Computed values

[DD-r²SCAN] alpha-quartz SiO2 [P3_221, trigonal], complex of a magnesium dopant on a silicon site and a nitrogen dopant on an oxygen site (MgSi–NO), most favourable atomic arrangement for each defect charge (remark: depends on the cell's size; its two charges lie on unlike sites or axes; not checked against measurements): pressure coefficient of the transition level's height above the valence band (+1/0) = -1 meV/GPa, pressure coefficient of the transition level's depth below the conduction band (+1/0) = 130 meV/GPa
[HSE06] rhombohedral LaAlO3 [R-3c], Hf on Al's site next to Sr on La's site, in its lowest form at each charge (remark: rough, as the host's stress is far from linear; not checked against measurements): pressure coefficient of the transition level's height above the valence band (+1/0) = -6 meV/GPa, pressure coefficient of the transition level's depth below the conduction band (+1/0) = -3 meV/GPa